Calculated properties

formula & space group & case & theory & result \\
\hline
LaCo & P6$_{3}$/mmc & cobalt-site gold (Au$_\text{Co}$), 1 in 16 & HISS & average DOS within approximately ±0.4 eV of the Fermi level 0.494 states/eV per atom; spin polarisation near the Fermi level 15.56 %; maximum local spin moment 1.653 μB \\
MnFeAl$_{2}$ & Fm$\bar{3}$m & neutral antisite iron on the aluminum sublattice (Fe$_\text{Al}$), 32-atom cell & HSE06 & average DOS within approximately ±0.4 eV of the Fermi level 0.299 states/eV per atom; spin polarisation near the Fermi level -35.68 %; maximum local spin moment 3.712 μB \\
TiV$_{2}$Cr & P4/mmm & - & PBEsol & average DOS within approximately ±0.4 eV of the Fermi level 1.409 states/eV per atom \\
YFeIn$_{5}$ & P4/mmm & - & BLYP & average DOS within approximately ±0.4 eV of the Fermi level 0.481 states/eV per atom; maximum local spin moment 2.056 μB \\